First-principles data

We ran DFT (LDA) on orthorhombic As₃Ga₃In₂P₂ [Imm2, No. 44] (-4.5% [001] uniaxial strain) (remark: doubtful: the gap is so narrow that the bands may be inverted) and found that its effective mass of electrons is 0.02 m₀.